With PBE0-D3(BJ)//ωB97X-D3(BJ), we obtain for the gas-phase ion-pair formation e⁻ + SbH2(OSiMe3) → SbH(OSiMe3)⁺ + H⁻ + e⁻ (remark: not checked against measurements) a thermochemical threshold energy at 0 K of 9.56 eV. Calculations on an O atom (of a hydroxyl; neighbours Zn at 2.04 Å (which has 4 O), Zn at 2.22 Å (5 O), In at 2.52 Å (6 O); H at 0.970 Å; 0.97 Å from the defect) at interstitial H (charge +1; as a hydroxyl; nearest metals Zn at 2.4 Å, Ga at 2.6 Å, Zn at 2.6 Å, Zn at 2.7 Å and In at 2.8 Å) in a-In–Ga–Zn–O with cation ratio In:Ga:Zn = 5:1:6 with r²SCAN (remark: not checked against measurements; a learned potential made the glass; without the cell's charged background, about 0.2 eV higher per unit of positive charge; with the core hole its sign may differ) yield an initial-state O 1s binding-energy shift (relative to its element's mean in the defect-free film) of 0.79 eV and an initial-state O 1s binding-energy shift (relative to the same atom without the defect) of 1.41 eV. Calculations on H_i in a-In-Zn-O (In:Zn = 1:5) (EF = E_CBM, μ = ½E(H2)) with HSE06 (relaxed in HSE06) (remark: a learned potential made the glass; not checked against measurements; some of its traps are shallow in r2SCAN, and may ionise in a larger cell) yield a standard deviation over sites of the formation energy (charge -1) of 0.35 eV. With r²SCAN+rVV10, we obtain for the reaction In-O + H2S → In-SH + H-O of one molecule with one In-O bond in In2O3 (amorphous) (representative scissile bond of 2.14 Å, attacked In center 6-fold coordinated by O, departing O 3-fold by In, angled 100° and 118° from that bond) (remark: this method missed its lab check on reaction energies; a learned potential made the glass; other bonds change too; the search is unsure in glasses with a metal; the molecule falls apart with no barrier; the attacked bond doesn't fully break) a reaction energy (from the free gas and the empty glass, negative if favourable) of 2.46 eV. With r²SCAN, we obtain for a Ga atom (bonded to 5 O; 3.43 Å from the defect) at interstitial H (charge -1; as a hydroxyl; nearest metals Ga at 2.4 Å, In at 2.5 Å, In at 2.6 Å, Ga at 3.1 Å and In at 3.2 Å) in amorphous indium-gallium oxide (1:1 In:Ga) (remark: not checked against measurements; a learned potential made the glass; metals trap two of the electrons, and in HSE06 such forms are almost never as stable as charge +1; includes a lasting rearrangement of the glass; without the cell's charged background, about 0.2 eV higher per unit of positive charge; with the core hole its sign may differ) an initial-state Ga 1s binding-energy shift (relative to its element's mean in the defect-free film) of -0.05 eV and an initial-state Ga 1s binding-energy shift (relative to the same atom without the defect) of -0.16 eV. Calculations on the (C_i–Pt_Si) defect complex in Si (spin magnetic moments of 1 and 0 μB in charge states +1 and 0, respectively, metastable in charge state 0) with DD-r²SCAN (remark: the same atoms are lower as another defect) yield a transition level above valence band (+1/0) of 0.41 eV and a transition level below conduction band (+1/0) of 0.74 eV. With HSE06, we obtain for the Bi_S defect in CdI2-type HfS2 a distance from the Bi atom to its nearest neighbour, Hf (charge +1) of 3.16 Å, a displacement of the Bi atom from the lattice site (charge +1) of 0.61 Å, a distance from the Bi atom to its nearest neighbour, Hf (charge 0) of 3.00 Å, a displacement of the Bi atom from the lattice site (charge 0) of 0.53 Å, a distance from the Bi atom to its nearest neighbour, Hf (charge -1) of 2.88 Å and a displacement of the Bi atom from the lattice site (charge -1) of 0.49 Å. Calculations on a bilayer of GaSe-type GaInS2 (S-Ga-In-S from the bottom) on HfSe2 in AbC BaaB stacking (sites labeled bottom to top, uppercase for anions and lowercase for cations, strained to the same lattice parameter) with r²SCAN+rVV10 (remark: not checked against measurements) yield a valence band maximum relative to the vacuum above (at Γ) of -6.268 eV, a share of the valence band maximum on layer 1 from the bottom of 100 %, a share of the valence band maximum on layer 2 from the bottom of 0.00 %, a conduction band minimum relative to the vacuum above (at M) of -5.417 eV, a share of the conduction band minimum on layer 1 from the bottom of 99 % and a share of the conduction band minimum on layer 2 from the bottom of 1 %. Calculations on the (Si_N–Si_N) defect complex in β-Si3N4 (charge -1, spin 1/2, on the N site with 3 Si at a mean 1.73 Å and the N site with 3 Si at a mean 1.73 Å, about C1 symmetry, nucleus: Si with 4 N at 1.72 to 1.80 Å, 2.7 Å from the atom with the most spin) with HSE06 (remark: this charge is never the stable one; the isotropic part lacks core polarization) yield an isotropic ²⁹Si hyperfine coupling a of 0.38 MHz and an axial ²⁹Si hyperfine coupling b (A∥ = a + 2b) of -11.1 MHz. With ωB97M-V/SMD//B3LYP-D4, we obtain for the aqueous Ge(OH)-OGeOH + H2O2 reaction (Ge–O cleaved, etchant O–O bond preserved, GeO cluster model) (3 additional explicit water molecules, 1 M etchant, associative mechanism) (remark: this method missed its lab check) a Gibbs energy of the reactant complex relative to the separated reactants (25 °C) of 29.3 kJ/mol, a Gibbs energy of the first intermediate relative to the separated reactants (adduct, 25 °C) of -1.4 kJ/mol, a Gibbs energy of the second transition state relative to the separated reactants (3 H transfers, 25 °C) of 34.3 kJ/mol, a Gibbs energy of the second intermediate relative to the separated reactants (adduct, 25 °C) of 9.4 kJ/mol and a Gibbs energy of the product complex relative to the separated reactants (25 °C) of 2.8 kJ/mol. Calculations on the Ca_Zn defect in ZnInGaO4 (#160) (ordered cell, neutral defect density 1e20 cm⁻³) with PBEsol (partly with r²SCAN force constants) + T-matrix and Boltzmann transport (remark: the same calculation in r2SCAN missed its lab check; the real, disordered material conducts heat much less well) yield a mean phonon-defect scattering rate from the force-constant change alone (0.5 THz) of 0.037 ns⁻¹, a mean phonon-defect scattering rate from the force-constant change alone (1 THz) of 0.63 ns⁻¹ and a mean phonon-defect scattering rate from the force-constant change alone (1.5 THz) of 5.3 ns⁻¹. Calculations on the aqueous cleavage of the In-P bond of In(OH)2(H2O)-PH2 (a cluster model of InP) by OH⁻ (2 further explicit waters, etchant at 1 mol/L, hydrolysis) with ωB97M-V/SMD//B3LYP-D4 (remark: this method missed its lab check; the metal has fewer neighbors than in many solids, so may react far more easily than its film; the metal may hold too few waters; ωB97M-V's barriers on metals are below measured ones) yield a gas-phase electronic part of the Gibbs energy barrier at 25 °C of 116.7 kJ/mol, a continuum solvation part of the Gibbs energy barrier at 25 °C of -7.7 kJ/mol, a zero-point part of the Gibbs energy barrier at 25 °C of -5.6 kJ/mol, a thermal enthalpy part of the Gibbs energy barrier at 25 °C of 0.3 kJ/mol and an entropic (-TΔS) part of the Gibbs energy barrier at 25 °C of 0.0 kJ/mol. Calculations on an F atom (in F4W; bonded to W; one of 4 alike) of the adsorbed product of the step WF5* → WF4* + F* (earlier: WF6 dissociates at its bond to F) on bare Rh(111) surface (adsorption density 1.01 nm⁻²) with PBEsol ΔSCF on r²SCAN+rVV10 geometries (remark: not checked against measurements; the product may have lower forms) yield a core-level F 1s binding-energy shift (relative to F bonded to W in gaseous WF6, after adding the adsorbate-free surface's work function) of -3.49 eV. Calculations on acetylacetone (enol) adsorbed on fluorinated hexagonal La2O3(0001), with 15.0 F per nm² (coverage 0.83 × 10¹⁴ cm⁻², molecular state) with r²SCAN+rVV10 (remark: one of several forms of this termination; the surface is metastable, as it has a lower form) yield a deformation energy of the surface of 0.24 eV, a deformation energy of the adsorbate of 0.06 eV, an interaction energy of the deformed adsorbate and surface of -1.55 eV and a nonlocal dispersion term of the adsorption energy of -0.41 eV. With r²SCAN-D4//ωB97X-D3(BJ), we obtain for the product complex of the gas-phase ligand exchange TaHBr4 + AlH3 → TaH2Br3 + AlH2Br (singlet) (remark: not checked against measurements) an enthalpy at 298 K relative to the separated reactants of -160.3 kJ/mol. With r²SCAN, we obtain for an O atom (neighbours Ga at 1.89 Å (which has 4 O), Zn at 1.92 Å (3 O), Zn at 2.06 Å (4 O), Zn at 2.29 Å (4 O); 2.72 Å from the defect) at an O vacancy (charge +2; the missing O was bonded to 1 Ga and 3 Zn; nearest metals Zn at 2.0 Å, Zn at 2.4 Å, Zn at 2.6 Å, Ga at 2.6 Å and Zn at 3.0 Å) in amorphous gallium-zinc oxide (1:5 Ga:Zn) (remark: such values missed their lab check; a learned potential made the glass) a quadrupole coupling C_Q of ¹⁷O of 3.05 MHz and a field-gradient asymmetry η of 0.61. Calculations on an O atom (bonded to 2 In and 2 Zn; 3.06 Å from the defect) at interstitial H (charge +1; as a hydroxyl; nearest metals Zn at 2.4 Å, In at 2.6 Å, Zn at 2.8 Å, In at 2.9 Å and In at 2.9 Å) in amorphous indium-zinc oxide (2:1 In:Zn) with HSE06 on r²SCAN geometries (remark: such values missed their lab check; a learned potential made the glass) yield a quadrupole coupling C_Q of ¹⁷O of -1.38 MHz. With LAK on r²SCAN geometries, we obtain for a Zn atom (bonded to 4 O; 1.92 Å from the defect) at an O vacancy (charge +2; the missing O was bonded to 1 In and 3 Zn; nearest metals Zn at 1.9 Å, Zn at 2.3 Å, In at 2.3 Å, Zn at 2.6 Å and Zn at 2.9 Å) in amorphous indium-zinc oxide (1:2 In:Zn) (remark: such values missed their lab check; a learned potential made the glass) a quadrupole coupling C_Q of ⁶⁷Zn of 27.4 MHz. Calculations on the reaction O(g) → O(surface) on initially bare cubic TaN(100), after adsorbing 10.4 O per nm² (0.77 nm² cell) with rev-vdW-DF2//r²SCAN+rVV10 (remark: not checked against measurements; a lower structure may exist; a rebuilt layer, which a real surface needn't reach; r2SCAN+rVV10's magnetism here may be an artefact; the slab may be too thin; the starting surface has a lower form) yield a mean reaction energy (from zero up to this coverage) of -7.30 eV. Calculations on a Ga atom (bonded to 5 O; to 4 O without the defect; 3.47 Å from the defect) at interstitial H (charge -1; as a hydroxyl; nearest metals Zn at 2.4 Å, Ga at 2.4 Å, Ga at 2.4 Å, Zn at 2.5 Å and Ga at 2.6 Å) in amorphous gallium-zinc oxide (2:1 Ga:Zn) with r²SCAN (remark: such values missed their lab check; a learned potential made the glass; metals trap two of the electrons; includes a lasting rearrangement of the glass) yield a quadrupole coupling C_Q of ⁷¹Ga of 13.4 MHz and a field-gradient asymmetry η of 0.65. With harmonic transition-state theory on r²SCAN+rVV10//rev-vdW-DF2, we obtain for the reaction NiCp(NO)* + H* → Ni(NO)* + CpH* on Ni(111) (remark: the same calculation in rev-vdW-DF2 missed its lab check on barriers; a ligand is bound by another atom than usual; the path's real top is probably higher; only an estimate, as no saddle converged) a log10 of the backward rate constant in s⁻¹ (300 °C, per site at unit coverages) of 7.5. With HSE06, we obtain for interstitial O in amorphous In-Ga-Zn oxide (In:Ga:Zn = 1:3:2) (at a site where it rests at charge 0 as a peroxide ion, with O bonded to Ga at 1.92 Å, Zn at 2.12 Å, and O bonded to Ga at 1.89 Å, Zn at 2.00 Å, Fermi level at the conduction band minimum, against ½O2) (remark: a learned potential made the glass; not checked against measurements, and a related check on crystals missed; one site in one model; includes a lasting rearrangement of the glass) a formation energy (charge -2) of -1.31 eV. With r²SCAN+rVV10, we obtain for a supported Co2 cluster on SiO2(101) in the α-cristobalite phase, terminated with 4.9 Si-H groups/nm² (most stable cluster geometry obtained, surface reaction not included) (remark: this method missed its lab check; rests on an intact structure that is metastable against reacting with the surface; the flat form may be barely stable, or a saddle) a binding energy per atom against isolated adatoms (positive if bound) of 1.16 eV, an energy to detach one atom as an isolated adatom of 2.32 eV and a binding energy per atom against free atoms (positive if bound) of 1.60 eV. Calculations on non-polar orthorhombic (Pbcn) HfO2 with Al on 9.38% of the cation sites and P on 9.38% of the cation sites (stress-free, one quasi-random Hf26Al3P3O64 cell) with r²SCAN+rVV10 (remark: not checked against measurements) yield a shortest edge of the pseudocubic cell of 4.874 Å, a middle edge of the pseudocubic cell of 5.035 Å and a longest edge of the pseudocubic cell of 5.403 Å. With r²SCAN, we obtain for the (V_Si–Cl_C) defect complex in 4H-SiC (#186) (hk pair with h on the Si sublattice and k on the C sublattice, net magnetic moment 1 μB when the charge is +2 and 2 μB when it is +1) (remark: the spin is unsure; may be a broken-symmetry spin state; such values missed their lab check) an emission width at 0 K (electron capture at charge +2) of 0.33 eV. Calculations on an O atom (neighbours In at 2.18 Å (which has 5 O), In at 2.26 Å (6 O), In at 2.28 Å (6 O), In at 2.32 Å (5 O); 2.53 Å from the defect) at an O vacancy (charge +2; the missing O was bonded to 4 In; nearest metals In at 2.3 Å, In at 2.4 Å, In at 2.6 Å, In at 2.7 Å and Ga at 3.3 Å) in a-In–Ga–Zn–O with cation ratio In:Ga:Zn = 3:2:1 (1 eV broadening, energies calibrated against the measured ZnO peak) with r²SCAN with a full core hole (remark: such values missed their lab check; a learned potential made the glass; the structure isn't a minimum in HSE06) yield an onset of the O K-edge absorption (where the cross-section reaches 0.25 Mb) of 531.01 eV, a centroid of the O K-edge absorption (over 528 to 548 eV) of 538.09 eV, a peak energy of the O K-edge absorption (1st of 3 peaks) of 532.3 eV, a peak energy of the O K-edge absorption (2nd of 3 peaks) of 536.3 eV and a peak energy of the O K-edge absorption (3rd of 3 peaks) of 538.3 eV. With PBEsol, we obtain for the band of the O-H stretch of OH bonded to Hf and Mo (one mode per cell) at the reacting site after the step O-MoF5* + H2O → O-MoF4(OH)* + HF (earlier: MoF6 binds at O-H and loses F as HF) on hydroxylated (-111)-oriented monoclinic HfO2 surface with 2.3 × 10¹⁴ terminal and 2.3 × 10¹⁴ bridging OH per cm² (cell area 1.3 nm²) (remark: other bonds also changed, which the equation doesn't show; the product may have lower forms) a mean length of the stretching bonds of 0.975 Å. Calculations on the Mo(CO)6/SiH3Cl process 5 Mo(CO)6 (gas) + 6 SiH3Cl (gas) -> Mo5Si3 (solid) + 3 SiCl2 (gas) + 30 CO (gas) + 9 H2 (gas) with optB88-vdW//rev-vdW-DF2 (remark: this method missed its lab check, putting depositions too far uphill) yield an electronic reaction energy of 26.28 eV, a reaction free energy with each gas at 1 bar (200 °C) of 3.86 eV, a reaction free energy with each gas at 1 bar (300 °C) of -0.38 eV and a reaction free energy with each gas at 1 bar (400 °C) of -4.58 eV. Calculations on one impact of a neutral 50 eV Ar atom on bare Cu(111) (incident at 55° from the normal, on a line that passes 1.03 Å from Cu at the top and 1.82 Å from Cu at the top, slab at 0 K, depths below the host's highest atom, negative above it) with r²SCAN molecular dynamics (remark: one trajectory, not a mean) yield a kinetic energy of the projectile (at 26.1 fs) of 46.48 eV, a kinetic energy of the projectile (at 30.6 fs) of 36.41 eV, a kinetic energy of the projectile (at 31.6 fs) of 33.94 eV, a kinetic energy of the projectile (at 45.8 fs) of 32.78 eV, a kinetic energy of the projectile (at 66 fs) of 35.74 eV and a kinetic energy of the projectile (at 80.8 fs) of 36.18 eV. Calculations on the reaction Ru(Me-amd)2(CO)2* → Ru(Me-amd)2(CO)* + CO* on Ru(10-15) precovered with 10.6 B per nm² (1.69 nm² cell, Me-amd: N,N'-dimethylacetamidinate) with harmonic transition-state theory on rev-vdW-DF2 (remark: this method missed its lab check on clean surfaces' barriers; the barrier may be far too high, as the path may not begin at the reactant's lowest pose; the saddle has no imaginary mode on a rigid slab; the surface itself rearranges; the search may have missed a lower arrangement of the layer; may be too fast, as any rise to the separated fragments isn't counted) yield a log10 of the reaction probability per collision from the gas (300 °C) of 0.0. Calculations on the Bi_Ni defect in Ni2Si (#62) (lowest-energy inequivalent site, rich limits bounded by the elemental phases or spontaneous vacancy formation, competing compounds not considered) with r²SCAN (remark: not checked against measurements) yield a solution energy (Ni-rich, Bi from bulk Bi) of 5.91 eV and a solution energy (Si-rich, Bi from bulk Bi) of 5.12 eV. Calculations on a vacancy of Hf in HfZrO4 (Pc) (net spin 1 μB at charge -3 and 0 μB at charge -4) with DD-r²SCAN (remark: one charge is never the lowest (negative U); the carrier changes its orbital on the way; such barriers missed their lab check, and real ones can be far lower) yield a classical capture barrier from the configuration-coordinate curves (electron capture at charge -3) of 1.04 eV and a Marcus capture barrier (electron capture at charge -3) of 1.00 eV.